Computed values

| compound | space group | case | theory | remark | result |
|---|---|---|---|---|---|
| first transition structure for aqueous F⁻ scission of the Si-Si bond of the silicon cluster model SiH$_{2}$(SiH$_{3}$)-SiH$_{3}$ | - | 4 further explicit waters, etchant at 1 mol/L, associative path; at this point: Si-F forms | B3LYP-D4/C-PCM | - | Si-Si distance (bond to the leaving group) 2.396 Å; magnitude of the imaginary frequency 98 cm-1; Si-F distance (forming bond) 2.202 Å; angle between the forming bond and the bond to the leaving group 179 degrees |
| Dy2O3 | Ia-3, No. 206 | cobalt on the dysprosium site, Wyckoff 8a site, 6-fold coordinated by O, mean neighbour distance 2.28 Å | r2SCAN with HSE06 band edges | less sure for a partly filled d or f shell; the host's gap may be too narrow; this method missed its lab check | transition level above valence band (+2/+1) 0.73 eV; transition level below conduction band (+2/+1) 4.72 eV; transition level above valence band (+1/0) 1.48 eV; transition level below conduction band (+1/0) 3.97 eV; transition level above valence band (0/-1) 2.42 eV; transition level below conduction band (0/-1) 3.03 eV |
| amorphous indium-gallium oxide (3:1 In:Ga) | - | O atom (bonded to 5 In; to 4 In without the defect; 3.02 Å from the defect) at an O vacancy holding one H (charge -1; as H on metal; the missing O was bonded to 3 In and 1 Ga; nearest metals Ga at 1.7 Å, In at 1.9 Å, In at 2.4 Å, In at 2.5 Å and In at 3.6 Å) | DFT (r2SCAN) | not checked against measurements; a learned potential made the glass; it may ionize in a larger cell; metals trap two of the electrons, and in HSE06 such forms are almost never as stable as charge +1; without the cell's charged background, about 0.2 eV higher per unit of positive charge; with the core hole its sign may differ | initial-state O 1s binding-energy shift (relative to its element's mean in the defect-free film) -0.10 eV; initial-state O 1s binding-energy shift (relative to the same atom without the defect) -0.14 eV |
| RC for gas-phase oxidative addition of CH$_{3}$OH at Ir(Me-amd)(CO)$_{2}$ (→ IrH(Me-amd)(CH$_{3}$O)(CO)$_{2}$) | - | singlet; Me-amd: N,N'-dimethylacetamidinate | ωB97X-D3(BJ) | - | entropy at 298 K and 1 bar relative to the separated reactants -142.3 J/(mol K); total Hirshfeld charge on the first reactant's atoms 0.05 e |